Simulation summary

| Compound | Space group | System | Functional | Remark | Result |
|---|---|---|---|---|---|
| rhombohedral Mg$_2$Mn$_3$AlSe$_8$ | R-3m, No. 166 | - | DFT (PBEsol) | - | density of states within about 0.4 eV of the Fermi energy 0.399 states/eV per atom; DOS spin polarization near E$_F$ 48.98 %; largest on-site spin moment 3.704 μ_B |
| trigonal ordered Ti$_{0.25}$Zr$_{0.75}$S$_{0.25}$Se$_{1.75}$ | P3m1, No. 156 | neutral V$_{\mathrm{Se}}$ center (site 3 of 7), 36-atom supercell | PBE+D3(BJ) | - | density of states within about 0.4 eV of the Fermi energy 0.316 states/eV per atom |
| rhombohedral ordered Hf$_{0.2}$Ti$_{0.8}$N | R-3m, No. 166 | - | DFT (PBEsol) | - | density of states within about 0.4 eV of the Fermi energy 0.401 states/eV per atom |
| CdCuSb | F-43m | neutral Cd-on-Cu antisite, 24-atom cell | DFT (PBEsol) | doubtful: the k-mesh, or the interpolation on it, may be too coarse | density of states within about 0.4 eV of the Fermi energy 0.278 states/eV per atom |
| Ge3Sn | P-4m2 | neutral Sn interstitial, 32-atom cell | r2SCAN meta-GGA | doubtful: a label or description may not fit the structure that was computed | density of states within about 0.4 eV of the Fermi energy 0.078 states/eV per atom |
| Hf$_2$CSn MAX phase | - | neutral V$_{\mathrm{C}}$ center, 32-atom supercell | DFT (PBEsol) | doubtful | density of states within about 0.4 eV of the Fermi energy 0.392 states/eV per atom |
| trigonal NbPt$_2$Se$_6$ | P-3m1, No. 164 | Bi$_{\mathrm{Pt}}$ center, with 12.5% bismuth | rev-vdW-DF2 | - | density of states within about 0.4 eV of the Fermi energy 0.387 states/eV per atom |
| trigonal VMoSTe$_3$ | P3m1, No. 156 | - | rVV10 | - | density of states within about 0.4 eV of the Fermi energy 0.353 states/eV per atom; DOS spin polarization near E$_F$ -16.02 %; largest on-site spin moment 0.879 μ_B |
| rhombohedral Pt$_3$NiAl$_4$ | R3, No. 146 | (0001) biaxial strain ε = -0.5% (a {111} plane of the underlying cubic structure) | DFT (PBE) | doubtful | density of states within about 0.4 eV of the Fermi energy 0.189 states/eV per atom |
| NbWS3Se | P1 | P substituting for Se (next to 2 Nb and 1 W), 1 in 4 | rev-vdW-DF2 | - | density of states within about 0.4 eV of the Fermi energy 0.493 states/eV per atom |
| orthorhombic TiNbSi$_4$ | Amm2, No. 38 | Ge$_{\mathrm{Si}}$ center (site 4 of 4), with 25% germanium | DFT (PBE) | - | density of states within about 0.4 eV of the Fermi energy 0.418 states/eV per atom |
| rhombohedral MnFe$_2$Ge | R-3m, No. 166 | neutral V$_{\mathrm{Mn}}$ center, 32-atom supercell | r2SCAN meta-GGA | - | density of states within about 0.4 eV of the Fermi energy 0.853 states/eV per atom; DOS spin polarization near E$_F$ -32.98 %; total spin magnetic moment of the cell 26.12 μ_B; largest on-site spin moment 3.272 μ_B |
| NbMoGe4 | Pmc21 | Sn substituting for Ge (site 1 of 4), 12.5% Sn | LDA (VWN) | - | density of states within about 0.4 eV of the Fermi energy 0.399 states/eV per atom |
| orthorhombic Ta$_2$NbGe$_6$ | C222, No. 21 | - | RPBE | - | density of states within about 0.4 eV of the Fermi energy 0.354 states/eV per atom |
| cubic CoAl$_3$ | Pm-3m, No. 221 | Ga$_{\mathrm{Al}}$ center, site fraction 1/24 | DFT (PBE) | - | density of states within about 0.4 eV of the Fermi energy 0.406 states/eV per atom |
| NbMoSe4 | P-6m2 | neutral Mo-on-Nb antisite, 24-atom cell | r²SCAN+rVV10 | - | density of states within about 0.4 eV of the Fermi energy 0.332 states/eV per atom |
| CN2Ta2W | Amm2 | - | DFT (PBE) | doubtful | density of states within about 0.4 eV of the Fermi energy 0.140 states/eV per atom |
| δ3-molybdenum mononitride | - | O$_{\mathrm{N}}$ center (site 2 of 2), site fraction 1/16 | DFT (PBE) | - | density of states within about 0.4 eV of the Fermi energy 0.387 states/eV per atom |
| TaMoSe4 | - | sheet | DFT (PBEsol) | doubtful | density of states within about 0.4 eV of the Fermi energy 0.509 states/eV per atom |
| tetragonal FePt$_4$Co$_3$ | P-4m2, No. 115 | - | DFT (PBE) | - | density of states within about 0.4 eV of the Fermi energy 1.137 states/eV per atom; DOS spin polarization near E$_F$ -46.26 %; largest on-site spin moment 2.865 μ_B |
| orthorhombic Cs$_2$HgGeCl$_6$ | Amm2, No. 38 | - | DFT (PBE) | - | density of states within about 0.4 eV of the Fermi energy 0.042 states/eV per atom |
| trigonal NbMoS$_3$Se | P3m1, No. 156 | Br$_{\mathrm{S}}$ center (site 1 of 3), site fraction 1/12 | PBE+D3(BJ) | - | density of states within about 0.4 eV of the Fermi energy 0.478 states/eV per atom |
| rhombohedral InAg$_3$O$_2$ | R-3m, No. 166 | - | DFT-LDA | - | density of states within about 0.4 eV of the Fermi energy 0.105 states/eV per atom |
| HfO6Pb2Ru | P4/mmm | - | DFT-LDA | - | density of states within about 0.4 eV of the Fermi energy 0.448 states/eV per atom; DOS spin polarization near E$_F$ -1.96 %; largest on-site spin moment 0.202 μ_B |
| NiAs-type PtSn | P63/mmc | Ag substituting for Pt, 12.5% Ag | DFT (PBE) | - | density of states within about 0.4 eV of the Fermi energy 0.420 states/eV per atom |
| hexagonal Zr$_2$TaC | P6$_3$/mmc, No. 194 | O$_{\mathrm{C}}$ center, with 12.5% oxygen | DFT (PBE) | - | density of states within about 0.4 eV of the Fermi energy 0.831 states/eV per atom |
| half-Heusler MnCoTe | - | - | PW91 | - | density of states within about 0.4 eV of the Fermi energy 0.438 states/eV per atom; DOS spin polarization near E$_F$ 94.36 %; largest on-site spin moment 3.390 μ_B |
| Ga3NPAs | Cm | S substituting for As, 16.7% S | DFT (PBEsol) | - | density of states within about 0.4 eV of the Fermi energy 0.082 states/eV per atom |
| hexagonal Nb$_3$Co$_3$Ge$_2$Si | P-62m, No. 189 | - | revPBE | doubtful: the average over energy may be far from the value at the Fermi level itself, and can even change the other way | density of states within about 0.4 eV of the Fermi energy 0.832 states/eV per atom |
| TiIrO4 | Pmmm | F substituting for O (next to 1 Ir and 2 Ti), 1 in 16 | DFT (PBE) | - | density of states within about 0.4 eV of the Fermi energy 0.280 states/eV per atom |
| Si2GeC | P-4m2 | - | DFT (PBE) | - | density of states within about 0.4 eV of the Fermi energy 0.181 states/eV per atom |
| trigonal Hf$_3$CN$_2$ | P-3m1, No. 164 | P$_{\mathrm{C}}$ center, site fraction 1/4 | DFT-LDA | - | density of states within about 0.4 eV of the Fermi energy 0.274 states/eV per atom |